Calculated properties

Crystal & System & Theory & Remark & Wavefunction weight on layer 2 from the bottom at the conduction band edge Ec [%] & Wavefunction weight on layer 3 from the bottom at the conduction band edge Ec [%] \\
\hline
3-monolayer-thick MoSe2 film stacked as AbA CaC AbA & sites lettered from the bottom, anions in capitals & r2SCAN+rVV10 & not checked against measurements & 56 & 22 \\
a 3-layer stack of WS2 in AbA CaC AcA stacking & sites lettered from the bottom, anions in capitals & HSE06 on r2SCAN+rVV10 geometries & not checked against measurements & 100 & 0.00 \\
stack of MoSe2, WSe2 and WSe2 (bottom to top) in AbA BcB AbA stacking & sites lettered from the bottom, anions in capitals, strained to a common lattice & HSE06 on r2SCAN+rVV10 geometries & not checked against measurements & 0.00 & 0.00 \\
single-layer MoS2 on CaC sites between a lower WS2 layer on AbA sites and an upper WS2 layer on AcA sites & sites lettered from the bottom, anions in capitals, strained to a common lattice & rev-vdW-DF2 with spin-orbit coupling & not checked against measurements & 72 & 12 \\
a 3-layer stack of α-In2Se3 (fourfold side down) in AbBcA BcCaB CaAbC stacking & sites lettered from the bottom, anions in capitals & r2SCAN+rVV10 & not checked against measurements; rough, as the gap is nearly or fully closed & 0.00 & 100 \\
a stack of α-In2Se3-type In2S3 (fourfold side up), α-In2Se3-type In2S3 (fourfold side down) and α-In2Se3-type In2S3 (fourfold side up) (bottom to top) in AcBbA BcCaB CbAaC stacking & sites lettered from the bottom, anions in capitals & r2SCAN+rVV10 & not checked against measurements & 49 & 11 \\
3-layer GaS with AbbA BccB CaaC stacking & sites lettered from the bottom, anions in capitals & r2SCAN+rVV10 & not checked against measurements & 53 & 24 \\
a 3-layer stack of BN in Ab Bc Cb stacking & sites lettered from the bottom, anions in capitals & r2SCAN+rVV10 & not checked against measurements & 52 & 32 \\
stack of α-In2Se3-type Ga2Se3 (fourfold side down), α-In2Se3-type Ga2Se3 (fourfold side down) and α-In2Se3-type Ga2Se3 (fourfold side up) (bottom to top) in AbBcA BcCaB CbAaC stacking & sites lettered from the bottom, anions in capitals & HSE06 on r2SCAN+rVV10 geometries & not checked against measurements & 4 & 0.00 \\
a 3-layer stack of MoSi2N4 in AbBcBbA CaAbAaC AcCbCcA stacking & sites lettered from the bottom, anions in capitals & rev-vdW-DF2 with spin-orbit coupling & not checked against measurements & 0.00 & 0.00 \\
a 3-layer stack of WSi2N4 in AbBcBbA BcCaCcB AbBcBbA stacking & sites lettered from the bottom, anions in capitals & HSE06 on r2SCAN+rVV10 geometries & not checked against measurements & 100 & 0.00 \\
3-monolayer-thick MoS2 film stacked as AbA CaC AbA & sites lettered from the bottom, anions in capitals & rev-vdW-DF2 with spin-orbit coupling & not checked against measurements & 57 & 22 \\